Crystal & Space group & Theory & Result \\
\hline
Co-Be compound Co$_4$Be & P$\bar{3}$m1, #164 & r2SCAN & energy of formation -0.01 eV/atom \\
LaB$_4$ (lanthanum boride) & P4/mbm, #127 & PBE & bulk modulus 170 GPa \\
spinel ZnSc$_2$S$_4$ & - & r2SCAN+D3 & density 3.31 g/cm³; energy above competing phases 1 meV/atom \\
Bi2InSe4Cl & C2/m & r2SCAN+rVV10 & density 7.02 g/cm³; energy above competing phases 3 meV/atom; cohesive energy 3.15 eV/atom \\